Crystal; Case; Functional; Reaction entropy at 298 K and 1 bar [J/(mol K)]; Zero-point contribution to the reaction enthalpy [kJ/mol]
gas-phase abstraction Pt(CH3)3Cp + OH → Pt(CH2)(CH3)2Cp + H2O; -; ωB97X-D3(BJ); 6.6; -3.4
ligand-exchange pathway from MoF6 + Al(CH3)3 to Mo(CH3)F5 + Al(CH3)2F in the gas phase; -; ωB97X-D3(BJ); 17.3; 6.5
ligand-exchange pathway from MoOF4 + SiH(CH3)3 to MoH(O)F3 + SiF(CH3)3 in the gas phase; -; ωB97X-D3(BJ); 16.1; -0.7
the gas-phase abstraction WF6 + H → WF5 + HF; -; ωB97X-D3(BJ); 81.3; 14.0
gas-phase reaction between Al(CH3)2Cl and SiH3 yielding Al(CH3)2 and SiH3Cl by abstraction; -; ωB97X-D3(BJ); -4.5; 6.2
ligand-exchange pathway from AlF3 + AlI3 to AlF2I + AlFI2 in the gas phase; -; ωB97X-D3(BJ); 23.9; -0.1
gas-phase reaction MoOCl4 + SiF(OH)(OSiH3)2 → MoO(OSiF(OSiH3)2)Cl3 + HCl; "second reactant: a molecular model of a silanol beside a fluoride; surface modeled: silica"; ωB97X-D3(BJ); -61.6; -6.7
gas-phase insertion TiCpCl3 + SiCl2 → Ti(SiCl3)CpCl2; -; ωB97X-D3(BJ); -196.6; 6.1